Simulation summary

Compound  Symmetry  Case  Functional  Result
IrN2  P21/c  -1% uniaxial strain along [010]  HSE06 hybrid DFT  distance from iridium to the furthest atom in its first coordination sphere 2.091 Å; average lateral strain 0.132 %
Ba2IrCuAl4  Amm2  +1.2% biaxial strain in the (100) plane  r2SCAN meta-GGA  distance from iridium to the furthest atom in its first coordination sphere 2.543 Å; out-of-plane strain ε_⊥ for the (100) orientation -0.711 %